PBEsol predicts that the SnCdTe2 (11-20) surface [No. 166] (6.5 Å slab) has a DOS within ~0.2 eV of E_F of 0.339 states/eV per atom.
PBE gives neutral Se_Ga (site 3 of 3) in a sheet of AlGa5Se6 (simulation box of 36 atoms) a distance between the outermost atomic planes of 5.537 Å, an average outward displacement of the defect's nearest neighbors of 0.214 Å and a maximum change in position of a host atom of 0.673 Å.
r2SCAN gives an atomically thin sheet of In3AlGa2Se6 (remark: doubtful: the cell and its end members may not have kept one structure) an alloy formation energy referenced to the corresponding InGaSe2 and InAlSe2 sheets of -2.879 meV/atom.
HSE06@PBE gives a sheet of SnSSe [P63mc] (1 layer) (remark: doubtful) an ionisation energy of 6.83 eV.
HSE06@PBE gives an atomically thin sheet of Bi2Te2Se [No. 166] (2L) an ionisation energy of 5.18 eV.
LDA gives the (11-20) surface of PtSTe [P3m1] (9.6 Å film) a DOS within ~0.2 eV of E_F of 0.433 states/eV per atom.
PBE predicts that Si_C (next to 6 Nb) in Hf3Nb3Al2C4 [No. 164] (substituted fraction x = 1/12) has an energy of substitution of 2.36 eV.
As measured, GeBi2Te4 (R-3m) has a = 4.323 Å (trigonal). rev-vdW-DF2 gives GeBi2Te4 [R-3m] a unit-cell edge length a of 4.363 Å and a length of lattice vector c of 41.41 Å.
LDA gives an atomically thin sheet of SnO (tin(II) oxide) [No. 31] (1-layer slab) a cleavage energy of 0.30 J/m2.
r²SCAN+rVV10 predicts that Ga4Al3BN4As4 [No. 156] (remark: doubtful: it includes the strain energy of another functional's geometry) has an enthalpy of formation of -0.34 eV/atom.
r2SCAN predicts that the (110) surface of zinc-blende HgSe [F-43m] (8.7 Å film) has a surface formation energy of 0.17 J/m2.
PBEsol gives Ge_Ga in zinc-blende gallium(III) antimonide (doped with 25% germanium) a unit-cell edge length a of 6.169 Å, a mean dopant–neighbour distance over the 4 closest atoms of 2.715 Å and a volume change per atom of 2.747 %.
PBEsol gives As_P in a sheet of PbPTe3 (substituted fraction x = 1/6) an ionisation energy of 5.08 eV.
HSE06@PBE gives Ge3N4 (trigermanium tetranitride) [No. 220] a calculated widest DOS gap near the Fermi level E_F of 3.363 eV and a calculated ε(lowest unoccupied) − ε(highest occupied) of 3.363 eV.
RPBE gives the MnVO4 (100) surface [No. 65] (12.6 Å slab) a magnetization M of 0.67 μB/atom.
Experiment gives WS2 (P63/mmc) a band gap of 1.3 eV (single crystal, p-type). r²SCAN+rVV10 gives As_S in 2H-tungsten(IV) sulfide [No. 194] (substituted fraction x = 1/16) a calculated widest DOS gap near the Fermi level E_F of 0.821 eV and a calculated ε(lowest unoccupied) − ε(highest occupied) of 0.000 eV.
PBE+D3(BJ) predicts that an atomically thin sheet of NbSSe [No. 186] (3L) (remark: doubtful) has a vacuum work function of 5.85 eV.
PBEsol predicts that the HfPtGe2 (100) surface [No. 31] (7.6 Å slab) has a surface formation energy of 1.58 J/m2.
MS2 predicts that a neutral Se interstitial in Rb2Li2SeS [P21/m] (24-atom cell, from the pure elements) (remark: doubtful: it includes the strain energy of another functional's geometry) has a ΔE_f of 0.87 eV.
r2SCAN predicts that the (110) surface plane of AlN (aluminium nitride) [No. 216] (13.9 Å slab) has a ⟨d_NN⟩ of 1.858 Å, a film thickness measured between the outermost atomic centers of 12.32 Å and a minimum nearest-neighbour distance of 1.779 Å.
PBEsol gives a (0001)-oriented slab of Bi (elemental bismuth) (approximately 8 Å thick) a unit-cell edge length a of 4.526 Å, a ⟨d_NN⟩ of 3.066 Å and a distance between the outermost atomic planes of 5.560 Å.
PET-MAD-S 1.6 (machine-learned potential) gives neutral V_O in RuO2 (ruthenia) [No. 136] (24-site supercell, μ_Ru at the Ru-rich limit) a ΔE_f of 2.11 eV.
SCAN predicts that a neutral Si vacancy (site 1 of 2) in PtPdSi2 [P21/m] (32-atom cell, from the pure elements) (remark: doubtful: it includes the strain energy of another functional's geometry) has a ΔE_f of 0.94 eV.
PET-MAD-S 1.6 (machine-learned potential) predicts that the Ti5NbN6 (100) surface [No. 12] (13.5 Å slab) has a surface formation energy of 2.93 J/m2.
PBE0@PBE gives the (110) surface of Ge2Si3 [C2/m] (7.7 Å film, hydrogen-capped) an E_vac − E_CBM of 2.75 eV.
In the lab, ZnS (phase not stated) shows an ionisation energy of 7.6 eV. LDA predicts that the wurtzite zinc monosulfide (10-10) surface (16.2 Å slab) has an ionisation energy of 6.09 eV.
MACE-MPA-0 (machine-learned potential) predicts that neutral V_Nb in ordered Ta0.5Nb0.5N [No. 187] (36-atom cell, μ_i = μ_i(pure element)) has a ΔE_f of 2.18 eV.
r²SCAN+rVV10 predicts that the (100) surface of Co2NiSi6 [I4/mmm] (7.5 Å film) has a vacuum work function of 5.16 eV.
In experiments on bulk AgGaSe2 (I-42d), the band gap is 1.8 eV. HSE06@PBE predicts that the (110) surface of chalcopyrite AgGaSe2 [I-42d] (8.6 Å film) has a calculated electronic band gap of 2.22 eV.
PBE predicts that the rock-salt indium mononitride (001) surface [No. 225] (7.1 Å slab) has a ⟨d_NN⟩ of 2.327 Å, a film thickness measured between the outermost atomic centers of 4.658 Å and a minimum nearest-neighbour distance of 2.326 Å.
PET-MAD-S 1.6 (machine-learned potential) predicts that a neutral N vacancy in ScCu2N2I [P-6m2] (24-atom cell, from the pure elements) has a ΔE_f of -0.65 eV.
PBEsol predicts that the TaNbAsP (010) surface [No. 44] (3.4 Å slab) (remark: doubtful: the gap is so narrow that the bands may be crossed or inverted) has a calculated direct band gap of 0.092 eV.